Calculated properties

According to HSE06 (partly with r2SCAN force constants) + T-matrix and Boltzmann transport, Si-site Pb in 4H-carborundum (4H phase, neutral defects on hexagonal Si sites, average over crystal directions) (remark: the same calculation in r2SCAN missed its lab check; from a small supercell, whose images affect the defect strongly) has a defect concentration giving ΔκL/κL,0 = −10% at room temperature of 9.6e+17 per cm³ and a defect concentration giving ΔκL/κL,0 = −50% at room temperature of 2.8e+19 per cm³.